{"formula": "monoclinic RbIn₃S₅", "sg": "P2/m, no. 10", "xc": "r2SCAN+rVV10", "ratio of bulk to shear moduli (K/G)": 2.18, "longitudinal elastic wave velocity (vl) [km/s]": 3.97, "shear wave velocity [km/s]": 2.12, "mean sound velocity vm [km/s]": 2.37, "Debye temperature [K]": 243, "minimal lattice thermal conductivity (k_min) [W/(m·K)]": 0.54}
{"formula": "Ba2Pt3O8", "sg": "C2/m", "xc": "DFT-r2SCAN", "ratio of bulk to shear moduli (K/G)": 3.52, "longitudinal elastic wave velocity (vl) [km/s]": 4.42, "shear wave velocity [km/s]": 2.01, "mean sound velocity vm [km/s]": 2.26, "Debye temperature [K]": 271, "minimal lattice thermal conductivity (k_min) [W/(m·K)]": 0.76}
{"formula": "rhombohedral TlSmTe₂", "sg": "R-3m, no. 166", "xc": "r2SCAN+rVV10", "ratio of bulk to shear moduli (K/G)": 1.65, "longitudinal elastic wave velocity (vl) [km/s]": 2.96, "shear wave velocity [km/s]": 1.72, "mean sound velocity vm [km/s]": 1.90, "Debye temperature [K]": 173, "minimal lattice thermal conductivity (k_min) [W/(m·K)]": 0.33}
{"formula": "hexagonal Sm₃AgSiS₇", "sg": "P6₃, no. 173", "xc": "DFT-r2SCAN", "ratio of bulk to shear moduli (K/G)": 1.96, "longitudinal elastic wave velocity (vl) [km/s]": 4.86, "shear wave velocity [km/s]": 2.68, "mean sound velocity vm [km/s]": 2.98, "Debye temperature [K]": 319, "minimal lattice thermal conductivity (k_min) [W/(m·K)]": 0.74}
{"formula": "monoclinic La₃GaC", "sg": "C2/m, no. 12", "xc": "DFT-r2SCAN", "remark": "metallic, and in good metals electrons carry most of the heat", "ratio of bulk to shear moduli (K/G)": 2.01, "longitudinal elastic wave velocity (vl) [km/s]": 3.12, "shear wave velocity [km/s]": 1.71, "mean sound velocity vm [km/s]": 1.91, "Debye temperature [K]": 189, "minimal lattice thermal conductivity (k_min) [W/(m·K)]": 0.40}
{"formula": "tetragonal Fe₁₁Ge₅", "sg": "P4/mmm, no. 123", "xc": "DFT-r2SCAN", "remark": "metallic, and in good metals electrons carry most of the heat", "ratio of bulk to shear moduli (K/G)": 3.75, "longitudinal elastic wave velocity (vl) [km/s]": 5.05, "shear wave velocity [km/s]": 2.24, "mean sound velocity vm [km/s]": 2.53, "Debye temperature [K]": 324, "minimal lattice thermal conductivity (k_min) [W/(m·K)]": 0.98}
{"formula": "orthorhombic RbAuPo", "sg": "Pmma, no. 51", "xc": "r2SCAN+rVV10", "ratio of bulk to shear moduli (K/G)": 1.92, "longitudinal elastic wave velocity (vl) [km/s]": 2.08, "shear wave velocity [km/s]": 1.15, "mean sound velocity vm [km/s]": 1.28, "Debye temperature [K]": 115, "minimal lattice thermal conductivity (k_min) [W/(m·K)]": 0.22}
{"formula": "Pd6In5Ga", "sg": "Cmmm", "xc": "DFT-r2SCAN", "remark": "metallic, and in good metals electrons carry most of the heat", "ratio of bulk to shear moduli (K/G)": 3.94, "longitudinal elastic wave velocity (vl) [km/s]": 4.09, "shear wave velocity [km/s]": 1.78, "mean sound velocity vm [km/s]": 2.01, "Debye temperature [K]": 233, "minimal lattice thermal conductivity (k_min) [W/(m·K)]": 0.64}
{"formula": "triclinic C₁₆H₆CuN₈", "sg": "P-1, no. 2", "xc": "r2SCAN+rVV10", "ratio of bulk to shear moduli (K/G)": 2.03, "longitudinal elastic wave velocity (vl) [km/s]": 3.61, "shear wave velocity [km/s]": 1.97, "mean sound velocity vm [km/s]": 2.19, "Debye temperature [K]": 284, "minimal lattice thermal conductivity (k_min) [W/(m·K)]": 0.80}
{"formula": "SnAs2O4", "sg": "P21/c", "xc": "DFT-r2SCAN", "ratio of bulk to shear moduli (K/G)": 1.09, "longitudinal elastic wave velocity (vl) [km/s]": 2.84, "shear wave velocity [km/s]": 1.82, "mean sound velocity vm [km/s]": 2.00, "Debye temperature [K]": 232, "minimal lattice thermal conductivity (k_min) [W/(m·K)]": 0.55}
{"formula": "trigonal barium zinc niobate", "sg": "P-3m1, no. 164", "xc": "DFT-r2SCAN", "ratio of bulk to shear moduli (K/G)": 2.06, "longitudinal elastic wave velocity (vl) [km/s]": 6.13, "shear wave velocity [km/s]": 3.32, "mean sound velocity vm [km/s]": 3.71, "Debye temperature [K]": 461, "minimal lattice thermal conductivity (k_min) [W/(m·K)]": 1.2}
{"formula": "La6SiAs2S3", "sg": "C2/m", "xc": "r2SCAN+rVV10", "remark": "metallic, and in good metals electrons carry most of the heat", "ratio of bulk to shear moduli (K/G)": 1.71, "longitudinal elastic wave velocity (vl) [km/s]": 4.90, "shear wave velocity [km/s]": 2.81, "mean sound velocity vm [km/s]": 3.12, "Debye temperature [K]": 307, "minimal lattice thermal conductivity (k_min) [W/(m·K)]": 0.64}